crystal, space group, case, theory, remark, result
VPt₁₄Zn, P4/mmm, "substitutional Ni impurity at the Pt site (Ni(Pt)) (site 1 of 5), on 1 of 28 sublattice sites", GGA-PBEsol, -, average DOS within approximately ±0.4 eV of the Fermi level 1.121 states/eV per atom; spin polarization around the Fermi energy -3.74 %; net spin magnetisation per cell 0.517 μ_B; maximum atom-resolved spin moment 0.377 μ_B
Sn2In3AuS8, R3m, "neutral S vacancy (next to 3 In and 1 Sn), 28-atom cell", r²SCAN, -, mean radial displacement of the defect's first coordination shell (positive outward) -0.014 Å; maximum host-atom displacement 0.990 Å
Pt₃AuPd₂Cu₆, I4mm, -, EAM (force field), doubtful: it relaxed to a cell whose proportions differ from the given one's by over 8%, polycrystalline transverse sound velocity 1.814 km s⁻¹; ΘD (elastic) 257.5 K
BaPd₂Au, R3̄m, -, LDA, -, average DOS within approximately ±0.2 eV of the Fermi level 0.359 states/eV per atom; average vF 7.736 10⁵ m/s
AgCu₂AsS₄, Pmn2₁, -, PET-OMat-S (machine-learned potential), -, ΘD (elastic) 253.1 K
NbIr₈, I4/mmm, "(110) slab, 11.6 Å slab", HSE, -, work function φ 5.23 eV
Rb₂Cd₂OSe₂, C2/m, "substitutional P impurity at the Se site (P(Se)), on 1 of 8 sublattice sites", r²SCAN, -, lattice constant a 13.28 Å; b-axis length 4.328 Å; c lattice constant 7.832 Å; average of the 3 shortest interatomic distances from the doping site 2.568 Å; relative change in volume per atom 0.074 %
CePt4B, P6/mmm, "neutral Ce vacancy (6-fold site), 36-atom cell", GGA-PBEsol, -, net spin magnetisation per cell 1.935 μ_B; maximum atom-resolved spin moment 0.432 μ_B
Nb₂V₃Al, R3̄m, "neutral missing Nb atom (Va(Nb)), 24-atom supercell", r²SCAN, -, mean radial displacement of the defect's first coordination shell (positive outward) 0.048 Å; maximum host-atom displacement 0.095 Å
Na₂AcYS₄, P2/m, "substitutional As impurity at the S site (As(S)) (next to 2 Ac, 3 Na and 1 Y), on 1 of 16 sublattice sites", LDA, -, net spin magnetisation per cell 1.002 μ_B
ScNi₄Cu, F4̄3m, "neutral missing Sc atom (v(Sc)), 24-atom supercell", MS2, -, average DOS within approximately ±0.4 eV of the Fermi level 0.940 states/eV per atom
Au₁₂Ag₃Cu, P4/mmm, "neutral interstitial Ag (Agᵢ), 32-atom supercell", r²SCAN, -, maximum host-atom displacement 1.514 Å
Cu₂I₃, Cc, "(010) slab, 12.3 Å slab", GGA-PBEsol, -, average DOS within approximately ±0.2 eV of the Fermi level 0.823 states/eV per atom
Ta₃NbC₂N₂, P6̄m2, "neutral missing Nb atom (v(Nb)), 32-atom supercell", EV93, -, average DOS within approximately ±0.4 eV of the Fermi level 0.417 states/eV per atom
YMoN3, Ama2, "neutral Mo vacancy, 30-atom cell", HSE, "doubtful: a hybrid seldom loses a moment, so this one has probably kept a false state from its start", theoretical largest energy gap near the Fermi level 1.167 eV; theoretical gap between the highest occupied and lowest unoccupied levels 1.167 eV; net spin magnetisation per cell 0.000 μ_B; maximum atom-resolved spin moment 0.048 μ_B
Sr3AlO, Pm-3m, "neutral O vacancy, 40-atom cell, from the pure elements", optB88-vdW, doubtful, formation enthalpy 6.97 eV
Nb6CrGa2, P31m, -, r²SCAN, -, average DOS within approximately ±0.4 eV of the Fermi level 0.784 states/eV per atom
magnesium tin nitride, -, "(100) surface slab, thickness ≈ 9 Å, indexed as {10-10} in the underlying hexagonal cell, Ge substituted for the outermost Sn", GGA-PBEsol, -, average nearest-neighbor distance ⟨dNN⟩ 1.940 Å; out-of-plane distance between the outermost atoms 6.771 Å; nearest-neighbour distance from a substitution site to the rest of the slab 1.762 Å
SrPt2Zn4, P42/mnm, "neutral Pt vacancy, 28-atom cell, from the pure elements", GGA-PBEsol, -, formation enthalpy 1.79 eV
rock-salt plutonium telluride, -, -, mBEEF, -, theoretical energy band gap 0.00 eV
FeIr₂Pt, -, "(100) surface slab, t ≈ 8 Å, outermost Fe atoms replaced with Mn", HSE, -, average DOS within approximately ±0.2 eV of the Fermi level 0.517 states/eV per atom; spin polarization around the Fermi energy -6.60 %; maximum atom-resolved spin moment 4.390 μ_B
Zr₂MnRh, P4/mmm, "(110) slab, 4.5 Å slab", HISS, -, theoretical energy band gap 0.00 eV
ScRhZn₄, F4̄3m, "neutral antisite Zn on the Rh sublattice (Zn(Rh)), 24 atoms per supercell, pure elements as reference", r²SCAN+D3(BJ)-ATM, -, formation enthalpy 3.04 eV
Cu2C2N2SeS, Cm, -, HSE, -, volume per atom 19.1 Å³/atom
Au₂In₆Sn, P3̄m1, "neutral missing Sn atom (v(Sn)), 36-atom supercell", GGA-PBEsol, -, average DOS within approximately ±0.4 eV of the Fermi level 0.390 states/eV per atom
Ag₂HgSiS₄, Pmn2₁, -, MS0, doubtful: it includes the strain energy of another functional's geometry, formation energy from the elements -0.34 eV per atom
YGaAl₆N₈, P4̄2m, -, evGW0@r²SCAN, -, theoretical largest energy gap near the Fermi level 3.972 eV; theoretical gap between the highest occupied and lowest unoccupied levels 3.972 eV
lithium orthoantimonate, P2/c, "(110) slab, 7.6 Å slab", PBEsol+D3(BJ), doubtful: it includes the strain energy of another functional's geometry, specific surface energy 2.13 J/m2
Cu₃Al₂, R3̄m, "(101̄1) slab, 9.3 Å slab", r²SCAN-L, doubtful, average DOS within approximately ±0.2 eV of the Fermi level 0.320 states/eV per atom
Ta₄AlC₃ MAX phase, -, -, LDA, -, average DOS within approximately ±0.4 eV of the Fermi level 0.301 states/eV per atom
Rb₂OsF₆, Fm3̄m, "(111) slab, 14.9 Å slab", r²SCAN+D3(BJ)-ATM, "doubtful: the run may have ended in a false, metastable or unconverged electronic or spin state", average DOS within approximately ±0.2 eV of the Fermi level 0.420 states/eV per atom; spin polarization around the Fermi energy -100 %
CaNiAgGe, P4/nmm, "Si substituting for Ge, 1 in 8", GGA-PBEsol, -, average DOS within approximately ±0.4 eV of the Fermi level 0.591 states/eV per atom